Computed values

## a-InGaZnO$_4$ at a low density of 4.75 g/cm³, Ga atom (bonded to 4 O; 2.82 Å from the defect) at interstitial H (charge +1; as a hydroxyl; nearest metals In at 2.8 Å, In at 2.8 Å, Ga at 2.8 Å, In at 2.9 Å and Ga at 2.9 Å)
LAK on r2SCAN geometries results
remark: such values missed their lab check; a learned potential made the glass
⁷¹Ga NMR quadrupolar coupling parameter C_Q: 20.6 MHz